Simulation summary

With DFT-PBE, we obtain for a (111)-oriented L12 PdFe₃ surface (6.5-Å-thick slab) a surface formation energy of 1.8 J/m². Calculations on a (110)-oriented ZrHfCN surface in P4/mmm (6.9-Å-thick slab) with PET-OMat-S (machine-learned potential) yield a surface formation energy of 1.4 J/m².